Calculated properties

Pd6Fe2Cr (space group #69) / DFT (r2SCAN) / Cr-site Vzz: -0.75 ×10²¹ V/m² / asymmetry parameter η of the Cr EFG tensor: 0.07 / Cr quadrupolar coupling constant CQ (absolute value): 2.70 MHz / highest nuclear quadrupole resonance frequency of chromium: 1.35 MHz / Fe-site Vzz: -0.59 ×10²¹ V/m² / asymmetry parameter η of the Fe EFG tensor: 1